DFT results

When MoSTe (P3m1, no. 156) (under biaxial strain of +1% in the (0001) plane, other dimensions fixed) is calculated with DFT-LDA, the density of states within about 0.4 eV of the Fermi energy is 0.113 states/eV per atom.